First-principles data

compound  space group  system  theory  remark  binding energy (positive if they attract) (Si_Hf(-2) + Ta_Hf(-5) → Si_Hf–Ta_Hf(-7)) [eV]
o-hafnia  #29  (Si_Hf–Ta_Hf) defect complex  hybrid DFT (HSE06)  some electrons of Si_Hf–Ta_Hf(-7) may be the host's own; Si_Hf–Ta_Hf(-7) may not be converged; some electrons of Ta_Hf(-5) may be the host's own; Ta_Hf(-5) may not be converged  -0.83